Simulation summary

[r²SCAN] Ba₂ZnGe₂O₇ in P4̄2₁m: highest mode slope = 9.1 cm-1/GPa, highest mode Gruneisen parameter = 0.91, least Gruneisen parameter of modes from 50 cm-1 = 0.21, bulk modulus = 84 GPa
[r²SCAN] CsCl-type LaTl in Pm-3m: highest mode slope = 3.6 cm-1/GPa, highest mode Gruneisen parameter = 2.60, least Gruneisen parameter of modes from 50 cm-1 = 2.6, bulk modulus = 52 GPa